Simulation summary

Calculations on GeSi₅ [P3̄m1] with r2SCAN yield a r2SCAN high-frequency relative permittivity of 12.10.
With r2SCAN+rVV10, we obtain for TlLaIn₄I₈ [I4̄] a theoretical band gap of 2.09 eV.
With r2SCAN, we obtain for ordered Cs₂Ga₀.₅Al₀.₅Bi₂ [Pnma] a r2SCAN high-frequency relative permittivity of 7.46.
With r2SCAN+rVV10, we obtain for SrBi₃ [Pm3̄m] a net magnetic moment μ of 0.00 μ_B/atom.